Simulation summary

formula, case, functional, remark, Ru 3d5/2 chemical shift referenced to the substrate's own Ru 3d5/2 line [eV]
"bare, unpassivated (110) RuAl", "surface Ru atom (bonded to 6 Al and 4 Ru, and to Cl of the adsorbate; 0.1 Å above the adsorbate-free surface's top heavy atom; one of 2 alike) beside reacted SiCl2 (split into ClSi (on Al and Ru) and Cl (on Al and Ru)), coverage 1.00 × 10¹⁴ cm⁻²", RPBE ΔSCF on r2SCAN+rVV10 geometries, "its lab check passed, but had no case like this; other products may be lower", -0.02